Q: What does HSE06 give for Mg2SeS (R3m)?
A: The calculated band gap is 3.77 eV.

Q: What does r²SCAN give for sulvanite Cu3VS4 (P-43m)?
A: The r2SCAN electronic dielectric constant is 6.84.